Computed values

LiPd2Si in Fm-3m by r²SCAN → bulk modulus 152 GPa